Sn at the Cd position (SnCd) (site 2 of 2) in CdZnO2 (cadmium zinc oxide) (P3m1) (substituted fraction x = 1/8) was studied in PBEsol, where its lattice parameter along the a axis equals 3.364 Å, its length of lattice vector c equals 11.26 Å, its ⟨d⟩ from the doped site to its 4 NNs equals 2.017 Å and its relative change in mean atomic volume equals -0.234 %. Within r2SCAN, As at the Sn position (AsSn) in CdB4Sn (Pmmm) (doped with 25% arsenic) is found to have a lattice parameter along the a axis of 3.105 Å, a b of 4.221 Å, a length of lattice vector c of 5.373 Å, a ⟨d⟩ from the doped site to its 12 NNs of 2.751 Å and a relative change in mean atomic volume of 0.508 %. Co2HfSi2 (cobalt hafnium silicide) (I4/mmm) was studied in PBEsol, where its lattice parameter along the a axis equals 3.689 Å, its length of lattice vector c equals 9.534 Å, its crystallographic density Dx equals 9.024 g/cm³, its nearest-neighbor distance averaged over all atoms equals 2.342 Å and its minimum distance between any two atoms equals 2.215 Å. marshite (CuI) was studied in PBEsol, where its lattice parameter along the a axis equals 5.974 Å, its crystallographic density Dx equals 5.934 g/cm³, its nearest-neighbor distance averaged over all atoms equals 2.587 Å and its minimum distance between any two atoms equals 2.587 Å. When CuI (F-43m) is measured, a = 6.04 Å (zincblende (B3), 298 K) and the density is 5.63 g/cm³ (298 K). Mg at the Sn position (MgSn) in Nb-Pb-Sn compound Nb6PbSn (Pm-3) (substituted fraction x = 1/4) was studied in PBE, where its lattice parameter along the a axis equals 5.337 Å, its ⟨d⟩ from the doped site to its 12 NNs equals 2.975 Å and its relative change in mean atomic volume equals -0.233 %. Zn2SSe (P63mc) was studied in PBE, where its lattice parameter along the a axis equals 3.953 Å and its length of lattice vector c equals 12.95 Å. Within PBE, the Au-Pd-Sn compound AuPdSn2 (P-3m1) is found to have a lattice parameter along the a axis of 4.229 Å and a length of lattice vector c of 5.702 Å. Bi substituting for Sn (site 1 of 2) in Au3Ag3Sn2 (P-6m2) (16.7% Bi) was studied in PBEsol, where its lattice parameter along the a axis equals 6.058 Å, its length of lattice vector c equals 4.709 Å, its ⟨d⟩ from the doped site to its 12 NNs equals 3.044 Å and its relative change in mean atomic volume equals 1.644 %.